AuPtIrHf (Pmmm, No. 47) / PBEsol / lowest optical phonon at the zone centre (negative if imaginary) 107.3 cm⁻¹
CuPdHf (P4/nmm, No. 129) / PBEsol / volume 15.7 Å³ per atom
CaMg5As4 (P-3m1) / PBEsol / volume 21.9 Å³ per atom
H4SnNI3 (R3, No. 146), lattice fixed to that of H4SnNBr3 / r2SCAN (remark: without LO-TO splitting) / highest zone-center phonon frequency 3390 cm⁻¹
SnPb2Mg2S5 (R3m, No. 160), +1.2% strain applied along the [0001] axis / PBEsol (remark: without LO-TO splitting) / highest zone-center phonon frequency 316 cm⁻¹
TlCu2Mg3 (P4/mmm, No. 123) / r2SCAN+SOC / density of states within about 0.2 eV of the Fermi level 0.268 states/eV per atom
D022 vanadium trialuminide / OFR2 / calculated band gap 0.00 eV
AlV3 (Pm-3n, No. 223) / PBEsol+DMFT / largest lasting moment of a d shell in the paramagnet 0.444 μB / largest instantaneous moment of a d shell 1.931 μB / mass enhancement of the quasiparticles 1.396
InNaP2Se3S3 (P1, No. 1) / rVV10 / formation energy -0.51 eV per atom
BaPtSi3 (I4mm) / SevenNet-l3i5 (machine-learned potential) / formation energy -0.61 eV per atom
Pt7Zr (Fm-3m, No. 225) / HSE06 / calculated band gap 0.00 eV
Ga3InN4 (R3m, No. 160) / PBEsol / lowest optical phonon at the zone centre (negative if imaginary) 73.92 cm⁻¹